Calculated properties

According to transition-state theory on rev-vdW-DF2//r2SCAN+rVV10, the reaction O-VO(OiPr)2* → O-VO(OH)(OiPr)* + MeCH=CH2 (alkene elimination; following O-H* + VO(OiPr)3 → O-VO(OiPr)2* + iPrOH; the grafted V is bonded to one O of the surface) on α-cristobalite SiO₂(101) terminated by 4.9 non-geminal single silanol groups per nm² (1.63 nm² surface cell) (remark: not checked against measurements) has a log10(k/s⁻¹) at 100 °C of -8.2, a log10(k/s⁻¹) at 200 °C of -3.6, a log10(k/s⁻¹) at 300 °C of -0.5 and a log10(k/s⁻¹) at 400 °C of 1.6. At the transition-state theory on rev-vdW-DF2//r2SCAN+rVV10 level, the reaction Si-H* + Al(OiPr)3 → Si-Al(OiPr)2* + iPrOH (ligand exchange on a hydrogen-ended surface) on 2×1-reconstructed Si(100) surface with each dimer atom capped by a single hydrogen atom (1.18 nm² supercell) (remark: not checked against measurements; crowded by its periodic images; the products lie above the transition state) shows a log10 of the first-order rate constant in s⁻¹ for barrier crossing from the adsorbed state at 100 °C of 2.6, a log10 of the first-order rate constant in s⁻¹ for barrier crossing from the adsorbed state at 200 °C of 4.8, a log10 of the first-order rate constant in s⁻¹ for barrier crossing from the adsorbed state at 300 °C of 6.3 and a log10 of the first-order rate constant in s⁻¹ for barrier crossing from the adsorbed state at 400 °C of 7.3. At the transition-state theory on rev-vdW-DF2//r2SCAN+rVV10 level, the etch step (*N)2(*NH)HfF + HF(g) + H2O(g) → (*N)2HfF2···*NH2 + H2O(g) (HF adding across the Hf-N back bond (to *NH), with H2O as the proton's relay; Hf in place of the reacting Si atom; the site also has a dative bond to *NH) on β-phase Si₃N₄ (0001) surface functionalized with NH₂ at 6.0 groups/nm² and NH at 6.0 groups/nm² (1.50 nm² surface cell) (remark: r2SCAN+rVV10 missed its lab check on barriers) shows a base-10 logarithm of the first-order rate constant in s⁻¹ for reaction of the adsorbed reactant at 25 °C of 3.2, a base-10 logarithm of the first-order rate constant in s⁻¹ for reaction of the adsorbed reactant at 250 °C of 7.5 and a base-10 logarithm of the first-order rate constant in s⁻¹ for reaction of the adsorbed reactant at 600 °C of 9.8. At the transition-state theory on ωB97M-V//r2SCAN+rVV10 level, the reaction Ge-H* + GaMe3 → Ge-Me* + GaHMe2 (ligand's swap with surface hydrogen) on H-covered Ge(100)-(2×1) at 1 ML (one H per dimer atom) (1.28 nm² surface cell) (remark: not checked against measurements) shows a log₁₀ of the first-order rate constant for reaction from the adsorbed state, in s⁻¹, at 300 °C of -0.5 and a log₁₀ of the first-order rate constant for reaction from the adsorbed state, in s⁻¹, at 400 °C of 1.3.